At the HSE06@PBE level, ordered Al0.75In0.25N (Cm) shows a theoretical direct band gap of 3.495 eV.

At the rSCAN level, Cu2PbSnS5 (P3m1) shows a N(E) within ~0.2 eV of E_F of 0.682 states/eV per atom.

At the PBE+U level, K2In2Cr2O7 (P-3m1) shows a net spin moment of 0.00 μ_B/atom.

According to PBE, a sheet of Sn2SSe (on the lattice of Ge2SSe) has a theoretical direct band gap of 1.274 eV.